{"formula": "MoPtO4", "sg": "#15", "xc": "r²SCAN", "ΔHf [eV per atom]": -1.47}
{"formula": "AlCdMgLiS4", "sg": "#7", "case": "phosphorus substituting for sulfur (P_S)", "xc": "r2SCAN+rVV10, against HSE06's band edges", "depth of the donor charge transition level from the CBM [eV]": 3.04, "acceptor energy level EA measured from the top of the valence band [eV]": 2.00, "distance of the deepest charge transition level from the closer band edge [eV]": 2.00, "acceptor-related photoluminescence band maximum ħω_max [eV]": 1.34, "defect capture barrier Eb (classical) [eV]": 0.66}
{"formula": "Al9Ir2La", "sg": "#141", "xc": "r²SCAN", "modulus of elasticity in shear [GPa]": 61, "Young modulus [GPa]": 156}
{"formula": "PrGaO3", "sg": "Pnma", "xc": "r²SCAN", "incompressibility [GPa]": 182}
{"formula": "W2Cs3Si2N8", "sg": "#122", "xc": "r²SCAN", "volumetric mass density [g/cc]": 5.54, "energy above the convex hull of competing phases [meV per atom]": 73, "energy of cohesion [eV per atom]": 5.17, "DOS at EF [per eV per atom]": 0.37}
{"formula": "Pt5Sr2B2", "sg": "#123", "xc": "LDA", "magnetization M [μB per atom]": 0.00}
{"formula": "Zn23Be8SnTe32", "sg": "P-42m", "xc": "HSEsol", "calculated fundamental gap including spin–orbit effects [eV]": 1.43, "volumetric mass density [g/cc]": 5.60, "energy above the convex hull of competing phases [meV per atom]": 40}
{"formula": "Al2LiSbO6", "sg": "#146", "xc": "r²SCAN", "magnetization M [μB per atom]": 0.00}